Calculated properties

## Cu$_2$ZnIn$_2$Se$_3$S$_2$ (space group Cm, No. 8)
PBEsol results
VRH shear modulus G: 25.26 GPa
polycrystalline Young's modulus (Hill): 67.40 GPa
polycrystalline Poisson's ratio ν (Hill average): 0.334
polycrystalline longitudinal sound velocity: 4.344 km/s
transverse sound velocity v$_t$ of the polycrystalline aggregate: 2.167 km/s
Debye temperature derived from elastic moduli: 257.1 K